According to B3LYP-D4/C-PCM, the second transition state in the aqueous cleavage of the Al-Sb bond of AlCl2(H2O)-SbH2 (a cluster model of AlSb) by water (3 further explicit waters, in pure water, hydrolysis; at this point: H transfer) has an Al-Sb bond distance (bond to the leaving group) of 4.405 Å and an imaginary frequency magnitude of 1257 cm-1.